crystal, space group, functional, result
orthorhombic SnPt3Y3, Cmcm, PBEsol, crystal density 10.59 g cm⁻³; mean NN distance 2.791 angstrom; a-axis length 4.118 angstrom; unit-cell parameter b 10.19 angstrom; c-axis length 14.51 angstrom; d_avg (Pt site to first-shell neighbours) 2.704 angstrom
cubic Cu4YLi, F-43m, PBEsol, crystal density 6.638 g cm⁻³; mean NN distance 2.617 angstrom; a-axis length 7.049 angstrom; ⟨d⟩ from the Li site to its 16 NNs 2.953 angstrom
Ti4Mg3, I4/mmm, r²SCAN, crystal density 3.276 g cm⁻³; mean NN distance 2.831 angstrom; a-axis length 2.861 angstrom; c-axis length 32.73 angstrom; ⟨d⟩ from the Mg site to its 12 NNs 3.097 angstrom
trigonal Al2Ni7, P-3m1, PBEsol, crystal density 7.869 g cm⁻³; mean NN distance 2.401 angstrom; a-axis length 3.949 angstrom; c-axis length 7.263 angstrom; d_avg (Ni site to first-shell neighbours) 2.487 angstrom
monoclinic SnHf2Se4Te2, C2/m, r2SCAN+D3(BJ), crystal density 6.904 g cm⁻³; mean NN distance 2.712 angstrom; a-axis length 14.97 angstrom; unit-cell parameter b 3.829 angstrom; c-axis length 9.140 angstrom; conventional unit cell angle β 106.0 degrees
triclinic SnC2N2O2, P-1, r2SCAN+rVV10, crystal density 3.236 g cm⁻³; mean NN distance 1.342 angstrom; a-axis length 4.110 angstrom; unit-cell parameter b 5.316 angstrom; c-axis length 9.661 angstrom; d_avg (O site to first-shell neighbours) 1.207 angstrom
monoclinic CoRu4WTa2, C2/m, r²SCAN, crystal density 14.43 g cm⁻³; mean NN distance 2.710 angstrom; a-axis length 7.514 angstrom; unit-cell parameter b 7.871 angstrom; c-axis length 5.421 angstrom; conventional unit cell angle β 133.6 degrees
orthorhombic In4AuAg, Ama2, r²SCAN, crystal density 9.159 g cm⁻³; mean NN distance 2.857 angstrom; a-axis length 13.10 angstrom; unit-cell parameter b 12.10 angstrom; c-axis length 6.988 angstrom